reaction Al(N(CH3)2)(iPr-amd)* → Al(iPr-amd)* + N(CH3)2* on Al/Cu-terminated θ-CuAl2(101), iPr-amd: N,N'-diisopropylacetamidinate by rev-vdW-DF2 -> stretched Al-N bond length in the TS geometry (bond breaking) 3.19 Å, rigid-slab imaginary frequency at the first-order saddle point, given as a positive number 155 1/cm, net QTAIM charge on the adsorbate in the transition state 0.15 e, ΔZPE‡ (forward) -0.05 eV